formula & symmetry & method & volume [Å³ per atom] \\
\hline
WVN & R3m & LDA & 10.9 \\